First-principles data

We ran r2SCAN meta-GGA on a Hf-on-Al substitution next to an Al vacancy defect in sapphire (Al$_2$O$_3$) (in the q = -2 charge state) (remark: such values missed their lab check) and found that its initial-state O 1s binding-energy shift from the perfect crystal (one atom 2.7 Å from the defect's centre, the higher in value of 2 sorts there) is -0.35 eV, its initial-state O 1s binding-energy shift from the perfect crystal (one atom 3.0 Å from the defect's centre) is -0.99 eV, its initial-state O 1s binding-energy shift from the perfect crystal (one atom 3.2 Å from the defect's centre) is -1.41 eV, its initial-state O 1s binding-energy shift from the perfect crystal (one atom 3.5 Å from the defect's centre) is -1.89 eV, its initial-state O 1s binding-energy shift from the perfect crystal (one atom 3.9 Å from the defect's centre) is -0.07 eV and its initial-state O 1s binding-energy shift from the perfect crystal (one atom 4.1 Å from the defect's centre) is -1.88 eV.
When a S-on-O substitution next to a H interstitial in monoclinic HfO$_2$ (No. 14) (charge state +3, at the O site coordinated by 3 Hf at 2.04–2.14 Å) is calculated with r2SCAN meta-GGA (remark: such values missed their lab check), the initial-state O 1s binding-energy shift from the perfect crystal (one atom 1.6 Å from the defect's centre) is 1.96 eV, the initial-state O 1s binding-energy shift from the perfect crystal (one atom 2.1 Å from the defect's centre) is 0.83 eV, the initial-state O 1s binding-energy shift from the perfect crystal (one atom 2.9 Å from the defect's centre) is 2.97 eV, the initial-state O 1s binding-energy shift from the perfect crystal (one atom 3.0 Å from the defect's centre) is 0.78 eV, the initial-state O 1s binding-energy shift from the perfect crystal (one atom 3.4 Å from the defect's centre) is 0.86 eV and the initial-state O 1s binding-energy shift from the perfect crystal (one atom 3.5 Å from the defect's centre) is 0.80 eV.
When a Si-on-Hf substitution next to a Ta-on-Hf substitution in ordered Hf$_{0.5}$Zr$_{0.5}$O$_2$ (No. 7) (ferroelectric orthorhombic phase with alternating (001) planes of Hf and Zr, q = +1) is calculated with r2SCAN meta-GGA (remark: such values missed their lab check), the initial-state O 1s binding-energy shift from the perfect crystal (one atom 4.1 Å from the defect's centre) is 0.33 eV and the initial-state O 1s binding-energy shift from the perfect crystal (one atom 4.2 Å from the defect's centre) is 0.06 eV.
We ran r2SCAN meta-GGA on a C-on-O substitution next to a W-on-In substitution in bixbyite In$_2$O$_3$ (No. 206) (charge state +3, at the In site coordinated by 6 O at 2.13–2.23 Å) (remark: such values missed their lab check) and found that its initial-state O 1s binding-energy shift from the perfect crystal (one atom 3.8 Å from the defect's centre) is 0.81 eV and its initial-state O 1s binding-energy shift from the perfect crystal (one atom 3.9 Å from the defect's centre) is 0.75 eV.
When an Y-on-Zr substitution next to an Y-on-Zr substitution in monoclinic ZrO$_2$ (No. 14) (in the q = 0 charge state) is calculated with r2SCAN meta-GGA (remark: such values missed their lab check), the initial-state O 1s binding-energy shift from the perfect crystal (one atom 3.1 Å from the defect's centre, the 3rd highest in value of 3 sorts there) is -0.24 eV, the initial-state O 1s binding-energy shift from the perfect crystal (one atom 3.1 Å from the defect's centre, the 2nd highest in value of 3 sorts there) is -0.12 eV, the initial-state O 1s binding-energy shift from the perfect crystal (one atom 3.1 Å from the defect's centre, the highest in value of 3 sorts there) is 2.62 eV, the initial-state O 1s binding-energy shift from the perfect crystal (one atom 3.2 Å from the defect's centre) is -0.18 eV, the initial-state O 1s binding-energy shift from the perfect crystal (one atom 3.9 Å from the defect's centre) is -0.12 eV and the initial-state O 1s binding-energy shift from the perfect crystal (one atom 4.0 Å from the defect's centre) is 0.02 eV.
We ran r2SCAN meta-GGA on a H interstitial next to a H interstitial in cubic Sc$_2$O$_3$ (in the q = 0 charge state) (remark: such values missed their lab check) and found that its initial-state O 1s binding-energy shift from the perfect crystal (one atom 3.7 Å from the defect's centre) is 0.04 eV.
We ran r2SCAN meta-GGA on a Ca-on-Ga substitution next to a Si-on-Ga substitution in monoclinic Ga$_2$O$_3$ (charge state 0, at two Ga sites coordinated by 6 O at 1.94–2.07 Å and 4 O at 1.84–1.87 Å, respectively) (remark: such values missed their lab check) and found that its initial-state O 1s binding-energy shift from the perfect crystal (one atom 3.4 Å from the defect's centre, the lower in value of 2 sorts there) is -0.83 eV, its initial-state O 1s binding-energy shift from the perfect crystal (one atom 3.4 Å from the defect's centre, the higher in value of 2 sorts there) is -0.54 eV, its initial-state O 1s binding-energy shift from the perfect crystal (one atom 3.8 Å from the defect's centre) is -0.62 eV and its initial-state O 1s binding-energy shift from the perfect crystal (one atom 4.9 Å from the defect's centre) is 0.00 eV.